PBEsol gives Ru5Rh (Pmm2) (+3% uniaxial strain along [100]) a DOS within ~0.4 eV of E$_{F}$ of 0.937 states/eV per atom.